First-principles data

DFT (r2SCAN) predicts that AuSn (P6_3/mmc) (NiAs structure, sheared on the (10-10) plane in the [-12-10] direction, all other stresses zero) (remark: past the first instability in r2SCAN) has a length of the most stretched Au–Sn bond at 31.5% shear strain of 3.045 Å, a length of the most stretched Au–Sn bond at 33.2% shear strain of 3.072 Å and a length of the most stretched Au–Sn bond at 35% shear strain of 3.103 Å.